Simulation summary

Ruddlesden-Popper Sr3Mo2O7 (No. 139) ((001) biaxial strain, ε = -1%) was studied in GGA-PBE, where its volume per atom equals 14 Å3/atom.